First-principles data

formula	space group	case	functional	remark	total mass-weighted distortion ΔQ (-2/-3) [amu^½ Å]	maximum atomic displacement between charge states -2 and -3 [Å]
monoclinic hafnium(IV) oxide	P2$_1$/c, #14	Na$_{Hf}$, μ$_{tot}$(q = -2) = 1 μB, μ$_{tot}$(q = -3) = 0 μB	DD-r²SCAN	one charge is never the lowest (negative U)	3.54	0.25